Crystal & Space group & Case & Theory & Remark & Result \\
\hline
Ba3Sr3Sn2PbGe3 & C2 & - & r2SCAN meta-GGA & - & average volume per atom 34.6 Å3/atom \\
BaSr2RuO5 & Imm2 & - & SevenNet-0 (machine-learned potential) & - & Γ-point frequency of the computational cell's topmost phonon branch 568.4 cm^-1; excess enthalpy over a mechanical mixture of Immm Ba$_{3}$RuO$_{5}$ and Immm Sr$_{3}$RuO$_{5}$ 42.55 meV/atom \\
stannite SnHgCu2Te4 & - & Mn substitutional on Cu (Mn(Cu)), sublattice concentration 1/8 & AM05 & doubtful: the moment doesn't fit the electron count, so bands are partly filled on this k-mesh & total magnetic moment per cell 4.75 Bohr magnetons; maximum site-projected spin moment 4.310 Bohr magnetons \\
Pb5Cd2Se2Te5 & Cm & Br substituting for Te (site 2 of 5), 1 in 15 & WC & doubtful: it includes the strain energy of another functional's geometry & energy of substitution -0.60 eV \\
MgAg$_{6}$Bi & P$\bar{6}$m2 & neutral Ag vacancy (site 2 of 2), relative to the pure elements, supercell of 24 atoms & r2SCAN meta-GGA & - & E$_{f}$ 0.39 eV \\
MgAuSb & - & (110) film, thickness ≈ 11 Å, indices referred to the ordered cell, Sn substituted for the outermost Mg & TASK & doubtful & work function φ 4.10 eV \\
Sc$_{2}$ZrCoCu$_{2}$Al$_{3}$ & Amm2 & neutral Cu on the Sc site, simulation box of 36 atoms & GGA-PBEsol & - & DOS near E$_{F}$ (about ±0.4 eV) 0.804 states/eV per atom \\
Rh$_{2}$Sb & Pnma & (100) surface plane, d$_{slab}$ = 11.4 Å & rev-vdW-DF2 & - & work function φ 4.27 eV \\
CaMgYZn & F$\bar{4}$3m & (110) surface plane, d$_{slab}$ = 5.2 Å & HSE06 hybrid DFT & - & work function φ 3.16 eV \\
BaMgO$_{2}$ & P4/nmm & - & r2SCAN meta-GGA & - & a 3.936 Å; lattice parameter c 7.797 Å \\
KInTe$_{2}$ & I4/mcm & - & vdW-DF3-opt1 & - & calculated VBM–CBM gap 0.88 eV \\
RbCuO$_{2}$ & Cmcm & (100) surface plane, d$_{slab}$ = 12.1 Å & DFT-LDA & - & IP 3.86 eV \\